Relaxed structures from a DFT study of these cases, among others:
- an antiparallel bilayer of CdI2-type ZnCl2 on PtS2 in AbC AcB stacking; sites lettered from the bottom, anions in capitals, strained to a common lattice
- an antiparallel bilayer of CdI2-type ZnCl2 on PtS2 in AbC BaC stacking; sites lettered from the bottom, anions in capitals, strained to a common lattice
- an antiparallel bilayer of CdI2-type ZnCl2 on PtS2 midway between AbC AcB and AbC BaC stacking; sites lettered from the bottom, anions in capitals, strained to a common lattice
- an antiparallel bilayer of CdI2-type ZnCl2 on PtS2 in AbC CbA stacking; sites lettered from the bottom, anions in capitals, strained to a common lattice
- an antiparallel bilayer of CdI2-type ZnCl2 on PtS2 sliding from AbC AcB to AbC BaC stacking; sites lettered from the bottom, anions in capitals, strained to a common lattice
- an antiparallel bilayer of CdI2-type ZnCl2 on PtS2 with its upper layer shifted 1/6 of the cell's long diagonal from AbC CbA stacking; sites lettered from the bottom, anions in capitals, strained to a common lattice
- an antiparallel bilayer of CdI2-type ZnCl2 on PtS2 with its upper layer shifted 5/12 of the cell's long diagonal from AbC CbA stacking; sites lettered from the bottom, anions in capitals, strained to a common lattice
- an antiparallel bilayer of CdI2-type ZnCl2 on PtS2 with its upper layer shifted 7/12 of the cell's long diagonal from AbC CbA stacking; sites lettered from the bottom, anions in capitals, strained to a common lattice

They can include metastable forms, forms that only their symmetry keeps from distorting, and reference structures, such as a clean host or a free molecule. Many lattices were held, and may come from another functional.

A free-standing sheet (2 Cl, 1 Pt, 2 S and 1 Zn atoms), relaxed in r2SCAN+rVV10:
6
Lattice="3.0545 -1.7635 0 3.0545 1.7635 0 0 0 23" pbc="T T F"
S 0 0 7.035
Pt 2.036 0 8.282
S 4.073 0 9.53
Cl 4.073 0 13.225
Zn 2.036 0 14.595
Cl 0 0 15.965

A free-standing sheet (2 Cl, 1 Pt, 2 S and 1 Zn atoms), relaxed in r2SCAN+rVV10 with the layers' lateral shift held:
6
Lattice="3.0545 -1.7635 0 3.0545 1.7635 0 0 0 23" pbc="T T F"
S 0.001 0 7.154
Pt 2.037 0 8.402
S 4.071 0 9.649
Cl 5.103 0 13.106
Zn 3.05 0 14.476
Cl 1.011 0 15.846

A free-standing sheet (2 Cl, 1 Pt, 2 S and 1 Zn atoms), relaxed in r2SCAN+rVV10:
6
Lattice="3.0545 -1.7635 0 3.0545 1.7635 0 0 0 23" pbc="T T F"
S 0 0 7.336
Pt 2.036 0 8.585
S 4.073 0 9.83
Cl 0 0 12.925
Zn 4.073 0 14.293
Cl 2.036 0 15.663

A free-standing sheet (2 Cl, 1 Pt, 2 S and 1 Zn atoms), relaxed in r2SCAN+rVV10 with the layers' lateral shift held:
6
Lattice="3.0545 -1.7635 0 3.0545 1.7635 0 0 0 23" pbc="T T F"
S 0 0 7.302
Pt 2.035 0 8.551
S 4.074 0 9.796
Cl 0.506 0 12.959
Zn 4.582 0 14.327
Cl 2.547 0 15.697

A free-standing sheet (2 Cl, 1 Pt, 2 S and 1 Zn atoms), relaxed in r2SCAN+rVV10 with the layers' lateral shift held:
6
Lattice="3.0545 -1.7635 0 3.0545 1.7635 0 0 0 23" pbc="T T F"
S 0 0 7.282
Pt 2.036 0 8.53
S 4.073 0 9.776
Cl 1.021 0 12.979
Zn 5.09 0 14.347
Cl 3.053 0 15.717

A free-standing sheet (2 Cl, 1 Pt, 2 S and 1 Zn atoms), relaxed in r2SCAN+rVV10 with the layers' lateral shift held:
6
Lattice="3.0545 -1.7635 0 3.0545 1.7635 0 0 0 23" pbc="T T F"
S 0 0 7.298
Pt 2.036 0 8.546
S 4.072 0 9.792
Cl 1.536 0 12.963
Zn 5.596 0 14.332
Cl 3.559 0 15.701

A free-standing sheet (2 Cl, 1 Pt, 2 S and 1 Zn atoms), relaxed in r2SCAN+rVV10:
6
Lattice="3.0545 -1.7635 0 3.0545 1.7635 0 0 0 23" pbc="T T F"
S 0 0 7.326
Pt 2.036 0 8.574
S 4.073 0 9.82
Cl 2.036 0 12.935
Zn 0 0 14.303
Cl 4.073 0 15.673

A free-standing sheet (2 Cl, 1 Pt, 2 S and 1 Zn atoms), relaxed in r2SCAN+rVV10 with the layers' lateral shift held:
6
Lattice="3.0545 -1.7635 0 3.0545 1.7635 0 0 0 23" pbc="T T F"
S 6.108 0 7.156
Pt 2.036 0 8.403
S 4.074 0 9.651
Cl 3.039 0 13.104
Zn 1.024 0 14.474
Cl 5.1 0 15.844

A free-standing sheet (2 Cl, 1 Pt, 2 S and 1 Zn atoms), relaxed in rev-vdW-DF2:
6
Lattice="3.0723 -1.7738 0 3.0723 1.7738 0 0 0 23" pbc="T T F"
S 0 0 7.052
Pt 2.048 0 8.3
S 4.096 0 9.549
Cl 4.096 0 13.187
Zn 2.048 0 14.569
Cl 0 0 15.949

A free-standing sheet (2 Cl, 1 Pt, 2 S and 1 Zn atoms), relaxed in rev-vdW-DF2 with the layers' lateral shift held:
6
Lattice="3.0723 -1.7738 0 3.0723 1.7738 0 0 0 23" pbc="T T F"
S 0.001 0 7.173
Pt 2.049 0 8.422
S 4.094 0 9.67
Cl 5.134 0 13.066
Zn 3.068 0 14.447
Cl 1.015 0 15.827

A free-standing sheet (2 Cl, 1 Pt, 2 S and 1 Zn atoms), relaxed in rev-vdW-DF2:
6
Lattice="3.0723 -1.7738 0 3.0723 1.7738 0 0 0 23" pbc="T T F"
S 0 0 7.361
Pt 2.048 0 8.611
S 4.096 0 9.856
Cl 0 0 12.881
Zn 4.096 0 14.259
Cl 2.048 0 15.639

A free-standing sheet (2 Cl, 1 Pt, 2 S and 1 Zn atoms), relaxed in rev-vdW-DF2 with the layers' lateral shift held:
6
Lattice="3.0723 -1.7738 0 3.0723 1.7738 0 0 0 23" pbc="T T F"
S -0.001 0 7.321
Pt 2.047 0 8.571
S 4.098 0 9.816
Cl 0.509 0 12.92
Zn 4.609 0 14.299
Cl 2.562 0 15.679

A free-standing sheet (2 Cl, 1 Pt, 2 S and 1 Zn atoms), relaxed in rev-vdW-DF2 with the layers' lateral shift held:
6
Lattice="3.0723 -1.7738 0 3.0723 1.7738 0 0 0 23" pbc="T T F"
S 0 0 7.297
Pt 2.047 0 8.547
S 4.097 0 9.793
Cl 1.027 0 12.944
Zn 5.119 0 14.323
Cl 3.07 0 15.703

A free-standing sheet (2 Cl, 1 Pt, 2 S and 1 Zn atoms), relaxed in rev-vdW-DF2 with the layers' lateral shift held:
6
Lattice="3.0723 -1.7738 0 3.0723 1.7738 0 0 0 23" pbc="T T F"
S 0.001 0 7.315
Pt 2.048 0 8.564
S 4.096 0 9.811
Cl 1.545 0 12.926
Zn 5.629 0 14.305
Cl 3.578 0 15.685

A free-standing sheet (2 Cl, 1 Pt, 2 S and 1 Zn atoms), relaxed in rev-vdW-DF2:
6
Lattice="3.0723 -1.7738 0 3.0723 1.7738 0 0 0 23" pbc="T T F"
S 0 0 7.337
Pt 2.048 0 8.586
S 4.096 0 9.833
Cl 2.048 0 12.904
Zn 0 0 14.284
Cl 4.096 0 15.663

A free-standing sheet (2 Cl, 1 Pt, 2 S and 1 Zn atoms), relaxed in rev-vdW-DF2 with the layers' lateral shift held:
6
Lattice="3.0723 -1.7738 0 3.0723 1.7738 0 0 0 23" pbc="T T F"
S 6.143 0 7.175
Pt 2.047 0 8.423
S 4.098 0 9.671
Cl 3.056 0 13.065
Zn 1.029 0 14.446
Cl 5.132 0 15.826

A free-standing sheet (2 Cl, 1 Pt, 2 S and 1 Zn atoms), relaxed in optB86b-vdW:
6
Lattice="3.0678 -1.7712 0 3.0678 1.7712 0 0 0 23" pbc="T T F"
S 0 0 7.055
Pt 2.045 0 8.306
S 4.09 0 9.557
Cl 4.09 0 13.184
Zn 2.045 0 14.565
Cl 0 0 15.945

A free-standing sheet (2 Cl, 1 Pt, 2 S and 1 Zn atoms), relaxed in optB86b-vdW with the layers' lateral shift held:
6
Lattice="3.0678 -1.7712 0 3.0678 1.7712 0 0 0 23" pbc="T T F"
S 0.001 0 7.173
Pt 2.046 0 8.425
S 4.088 0 9.675
Cl 5.127 0 13.066
Zn 3.064 0 14.447
Cl 1.013 0 15.826

A free-standing sheet (2 Cl, 1 Pt, 2 S and 1 Zn atoms), relaxed in optB86b-vdW:
6
Lattice="3.0678 -1.7712 0 3.0678 1.7712 0 0 0 23" pbc="T T F"
S 0 0 7.354
Pt 2.045 0 8.607
S 4.09 0 9.854
Cl 0 0 12.886
Zn 4.09 0 14.265
Cl 2.045 0 15.645

A free-standing sheet (2 Cl, 1 Pt, 2 S and 1 Zn atoms), relaxed in optB86b-vdW with the layers' lateral shift held:
6
Lattice="3.0678 -1.7712 0 3.0678 1.7712 0 0 0 23" pbc="T T F"
S -0.001 0 7.318
Pt 2.044 0 8.57
S 4.092 0 9.818
Cl 0.509 0 12.923
Zn 4.602 0 14.302
Cl 2.559 0 15.682

A free-standing sheet (2 Cl, 1 Pt, 2 S and 1 Zn atoms), relaxed in optB86b-vdW with the layers' lateral shift held:
6
Lattice="3.0678 -1.7712 0 3.0678 1.7712 0 0 0 23" pbc="T T F"
S 0 0 7.294
Pt 2.044 0 8.545
S 4.091 0 9.794
Cl 1.025 0 12.947
Zn 5.112 0 14.326
Cl 3.066 0 15.706

A free-standing sheet (2 Cl, 1 Pt, 2 S and 1 Zn atoms), relaxed in optB86b-vdW with the layers' lateral shift held:
6
Lattice="3.0678 -1.7712 0 3.0678 1.7712 0 0 0 23" pbc="T T F"
S 0.001 0 7.312
Pt 2.045 0 8.563
S 4.09 0 9.813
Cl 1.543 0 12.928
Zn 5.621 0 14.307
Cl 3.573 0 15.688

A free-standing sheet (2 Cl, 1 Pt, 2 S and 1 Zn atoms), relaxed in optB86b-vdW:
6
Lattice="3.0678 -1.7712 0 3.0678 1.7712 0 0 0 23" pbc="T T F"
S 0 0 7.334
Pt 2.045 0 8.586
S 4.09 0 9.836
Cl 2.045 0 12.906
Zn 0 0 14.285
Cl 4.09 0 15.665

A free-standing sheet (2 Cl, 1 Pt, 2 S and 1 Zn atoms), relaxed in optB86b-vdW with the layers' lateral shift held:
6
Lattice="3.0678 -1.7712 0 3.0678 1.7712 0 0 0 23" pbc="T T F"
S 6.134 0 7.174
Pt 2.044 0 8.426
S 4.093 0 9.676
Cl 3.051 0 13.065
Zn 1.028 0 14.446
Cl 5.125 0 15.826

A free-standing sheet (2 Cl, 1 Pt, 2 S and 1 Zn atoms), relaxed in LDA:
6
Lattice="3.03 -1.7494 0 3.03 1.7494 0 0 0 23" pbc="T T F"
S 0 0 7.134
Pt 2.02 0 8.361
S 4.04 0 9.589
Cl 4.04 0 13.184
Zn 2.02 0 14.526
Cl 0 0 15.867

A free-standing sheet (2 Cl, 1 Pt, 2 S and 1 Zn atoms), relaxed in LDA with the layers' lateral shift held:
6
Lattice="3.03 -1.7494 0 3.03 1.7494 0 0 0 23" pbc="T T F"
S 0.001 0 7.256
Pt 2.021 0 8.484
S 4.039 0 9.711
Cl 5.057 0 13.062
Zn 3.028 0 14.404
Cl 1.005 0 15.744

A free-standing sheet (2 Cl, 1 Pt, 2 S and 1 Zn atoms), relaxed in LDA:
6
Lattice="3.03 -1.7494 0 3.03 1.7494 0 0 0 23" pbc="T T F"
S 0 0 7.476
Pt 2.02 0 8.706
S 4.04 0 9.93
Cl 0 0 12.843
Zn 4.04 0 14.183
Cl 2.02 0 15.524

A free-standing sheet (2 Cl, 1 Pt, 2 S and 1 Zn atoms), relaxed in LDA with the layers' lateral shift held:
6
Lattice="3.03 -1.7494 0 3.03 1.7494 0 0 0 23" pbc="T T F"
S 0 0 7.429
Pt 2.019 0 8.658
S 4.041 0 9.884
Cl 0.504 0 12.889
Zn 4.545 0 14.23
Cl 2.526 0 15.571

A free-standing sheet (2 Cl, 1 Pt, 2 S and 1 Zn atoms), relaxed in LDA with the layers' lateral shift held:
6
Lattice="3.03 -1.7494 0 3.03 1.7494 0 0 0 23" pbc="T T F"
S 0 0 7.398
Pt 2.019 0 8.627
S 4.041 0 9.853
Cl 1.014 0 12.92
Zn 5.049 0 14.261
Cl 3.027 0 15.602

A free-standing sheet (2 Cl, 1 Pt, 2 S and 1 Zn atoms), relaxed in LDA with the layers' lateral shift held:
6
Lattice="3.03 -1.7494 0 3.03 1.7494 0 0 0 23" pbc="T T F"
S 0 0 7.423
Pt 2.02 0 8.651
S 4.04 0 9.878
Cl 1.523 0 12.895
Zn 5.553 0 14.237
Cl 3.53 0 15.577

A free-standing sheet (2 Cl, 1 Pt, 2 S and 1 Zn atoms), relaxed in LDA:
6
Lattice="3.03 -1.7494 0 3.03 1.7494 0 0 0 23" pbc="T T F"
S 0 0 7.452
Pt 2.02 0 8.68
S 4.04 0 9.907
Cl 2.02 0 12.866
Zn 0 0 14.208
Cl 4.04 0 15.548

A free-standing sheet (2 Cl, 1 Pt, 2 S and 1 Zn atoms), relaxed in LDA with the layers' lateral shift held:
6
Lattice="3.03 -1.7494 0 3.03 1.7494 0 0 0 23" pbc="T T F"
S 6.059 0 7.26
Pt 2.02 0 8.488
S 4.041 0 9.716
Cl 3.02 0 13.058
Zn 1.013 0 14.399
Cl 5.057 0 15.74

A free-standing sheet (2 Cl, 1 Pt, 2 S and 1 Zn atoms), relaxed in r2SCAN+rVV10 with the layers' lateral shift held:
6
Lattice="3.0545 -1.7635 0 3.0545 1.7635 0 0 0 23" pbc="T T F"
S 3.055 1.762 7.224
Pt 2.036 -0.001 8.472
S 4.073 0.002 9.718
Cl 1.021 0.431 13.038
Zn 5.09 0.444 14.407
Cl 3.053 0.449 15.777
